Calculations on an O atom (bonded to 3 In and 1 Ga at 2.04 to 2.21 Å) in amorphous In-Ga-O with In:Ga = 3:1 (pristine, quenched model 6) with LAK on r²SCAN geometries (remark: such values missed their lab check; a learned potential made the glass) yield a ¹⁷O C_Q of 1.72 MHz.
Calculations on the aqueous cleavage of the Si-O bond of Si(CH3)(OH)2-OSiH3 (a cluster model of a low-k organosilicate) by OH⁻ (2 further explicit waters, etchant at 1 mol/L, associative path) with ωB97M-V/C-PCM//B3LYP-D4 (remark: this method missed its lab check; the change with temperature is unreliable) yield a log10 k (Eyring, per bond, k in s⁻¹, 80 °C, 1 M etchant) of 5.6.
With DFT (r2SCAN), we obtain for Sn at an Ni site in a-Ni50Ta50 (mean across local environments, one per site) (remark: a learned potential made the glass) a Bader effective charge of Sn, positive for electron loss of -0.34 e, an atomic volume of Sn from Bader analysis of 18.2 Å³, a magnetic moment of Sn of 0 μB and a shortest interatomic distance from Sn of 2.43 Å.
With one-shot HSE06 on r²SCAN+rVV10 orbitals and geometries, we obtain for a Pca2_1 Hf0.5Zr0.5O2 (001) slab in vacuum (6 cation layers) (polar axis c, Hf and Zr in alternate planes, 1×2 cell, with 2 × (OH⁻ added on the positive face and H⁺ added on the negative face), doped with 1 Y for Hf and 1 interstitial H per 53 Å² cell, dopants in the outermost cation layer at the polarization's negative face) (remark: not checked against measurements) an incorporation energy of Y from bixbyite Y2O3 and H2O, with monoclinic HfO2 as by-product of -1.543 eV per Y.
With rev-vdW-DF2, we obtain for Ru(dmpd)2 adsorbed on Ru(10-15) precovered with 5.9 O per nm² (1.69 nm² cell, dmpd: 2,4-dimethylpentadienyl) (remark: the layer rearranges into a higher form than its reference, and a lower one may exist; the search may have missed a lower arrangement of the layer) a q_ads (Bader) of -0.27 e, a work function shift upon adsorption of -1.36 eV and a maximum harmonic vibrational wavenumber of the adsorbate of 3110 cm⁻¹.
With LAK on r²SCAN geometries, we obtain for MgZnO2:In (space group Pmc2₁) with In substituting 12.5% of Zn, [In_Zn] = 2.6×10²¹ cm⁻³ (chemically ordered alloy, periodic neutral impurities, r2SCAN lattice of the undoped host, spin-orbit coupling neglected) (remark: the same calculation in HSE06 missed its lab check; the Fermi level is uncertain) an EF relative to the VB edge of 3.973 eV and a doping-induced increase in optical bandgap of 1.145 eV.
Calculations on atomic chlorine on the aluminum/iridium-terminated IrAl(110) surface precovered with iodine at 3.9 atoms/nm² (slab cell with a surface area of 1.02 nm²) with RPBE//rev-vdW-DF2 (remark: the same calculation in rev-vdW-DF2 missed its lab check on clean surfaces) yield an adsorption energy ΔE_ads (exothermic negative) of -2.30 eV and a coverage-induced change in adsorption energy from the clean surface (positive if weaker) of 0.48 eV.
With DFT (r2SCAN), we obtain for an In atom (bonded to 5 O; to 6 O without the defect; 3.75 Å from the defect) at interstitial H (charge -1; as a hydroxyl; nearest metals In at 2.7 Å, In at 2.7 Å, In at 2.9 Å, In at 3.3 Å and In at 3.3 Å) in amorphous In-Zn-O with In:Zn = 5:1 (remark: such values missed their lab check, which had only other elements; a learned potential made the glass; metals trap two of the electrons, and in HSE06 such forms are almost never as stable as charge +1; includes a lasting rearrangement of the glass; the sign means little, as η is near 1) a C_Q(¹¹⁵In) of -291 MHz and a quadrupole asymmetry parameter η of 0.90.
With r²SCAN ΔSCF on r²SCAN+rVV10 geometries, we obtain for a surface Hf atom (bonded to 6 O, and to F of the adsorbate; 1.9 Å below the adsorbate-free surface's top heavy atom) beside intact adsorbed CH2F2 on surface-hydroxylated m-HfO2(-111) (2.3 OH_t and 2.3 OH_br per nm²) (surface coverage 0.76 nm⁻²) (remark: its lab check passed, but had no case like this; less sure for a transition metal in a compound) a hafnium 4f7/2 core-electron binding energy shift (ΔCEBE) from the same level in the substrate of 0.23 eV, a ΔBE_initial(Hf 4f7/2) vs. substrate peak of 0.14 eV and a final-state (screening) contribution to the Hf 4f7/2 binding energy shift from the substrate line of 0.09 eV.
With ωB97X-D3(BJ), we obtain for the gas-phase abstraction Ir(EtCp)(CO)2 + CH3 → Ir(cyclo[C(CHCH3)CHCHCHCH])(CO)2 + CH4 an entropy of reaction at 298 K and 1 bar of 6.7 J/(mol K) and a ZPE contribution to the enthalpy of reaction of 2.1 kJ mol⁻¹.
Calculations on Si on In's site next to interstitial O in bixbyite In2O3 in Ia-3 (charge +2, C1 symmetry, local vibrational mode: the 4th highest of 5, mostly of atoms other than the defect's O and Si) with DFT (r2SCAN) (remark: may lie within the host's longitudinal optical band) yield a squared amplitude of the normalised mass-weighted eigenvector on one O atom at a distance of 1.93 Å from the defect Si of 0.04 and a squared amplitude of the normalised mass-weighted eigenvector on one O atom at a distance of 1.74 Å from the defect Si of 0.02.
Calculations on Mn-doped SiGe (F-43m, 3.7×10²⁰ cm⁻³, 1.56% of Ge sites substituted) (chemically ordered alloy, periodic neutral impurities, r2SCAN lattice of the undoped host, spin-orbit coupling neglected) with TASK on r²SCAN geometries (remark: not checked against measurements; its carriers are neither clearly free nor bound; the valence band edge is ill-defined) yield a minority-channel Mn d-level centroid in the conduction band, E − E_VBM of 1.89 eV, a lower edge of the minority-spin Mn d resonance in the conduction band relative to the valence band maximum of 1.36 eV, an E_top(Mn d, minority spin, in CB) − E_VBM of 2.34 eV, an occupancy of the minority-spin Mn d resonance in the conduction band of 0.0 % and a share on Mn of the minority-spin Mn d level in the conduction band of 40 %.